crystal, space group, system, functional, remark, substitution energy [eV]
NbWCN, P3m1, "Hf substituting for W, 1 in 9", DFT (r2SCAN), doubtful: it includes the strain energy of another functional's geometry, -2.4